Formula  Symmetry  Theory  ΔH$_{mix}$ relative to HfTi$_{3}$C$_{2}$N$_{2}$ (R$\bar{3}$m) and HfZr$_{3}$C$_{2}$N$_{2}$ (R$\bar{3}$m) [meV/atom]
HfZr$_{2}$TiC$_{2}$N$_{2}$  C2/m, No. 12  RPA@r²SCAN  26.95